| Crystal | Case | Method | Remark | Result |
|---|---|---|---|---|
| beta-silicon carbide | Fe_C defect, charge +1, 1 unpaired electron, Fe relaxed off the site, like an interstitial beside a vacancy, no free-carrier scattering, 1e20 defects/cm³ | r²SCAN + T-matrix and Boltzmann transport | this method missed its lab check on dopants that give free carriers; leaves out scattering by the defect's spin or reorientation | avg. phonon-defect scattering rate (ΔM only, f = 2 THz) 0.18 ns⁻¹; avg. phonon-defect scattering rate (ΔM only, f = 3 THz) 1.1 ns⁻¹; avg. phonon-defect scattering rate (ΔM only, f = 4 THz) 4.6 ns⁻¹; avg. phonon-defect scattering rate (ΔM only, f = 6 THz) 60 ns⁻¹; avg. phonon-defect scattering rate (ΔM only, f = 8 THz) 120 ns⁻¹; avg. phonon-defect scattering rate (ΔM only, f = 12 THz) 46 ns⁻¹ |
| monoclinic gallium oxide | Ca_Ga defect, octahedral Ga site, charge -1, no free-carrier scattering, 1e20 defects/cm³ | PBEsol (partly with r²SCAN force constants) + T-matrix and Boltzmann transport | the same calculation in r2SCAN missed its lab check on dopants that give free carriers | avg. phonon-defect scattering rate (ΔM only, f = 1.5 THz) 0.084 ns⁻¹; avg. phonon-defect scattering rate (ΔM only, f = 2 THz) 0.31 ns⁻¹; avg. phonon-defect scattering rate (ΔM only, f = 3 THz) 1.2 ns⁻¹; avg. phonon-defect scattering rate (ΔM only, f = 4 THz) 8.8 ns⁻¹; avg. phonon-defect scattering rate (ΔM only, f = 6 THz) 19 ns⁻¹ |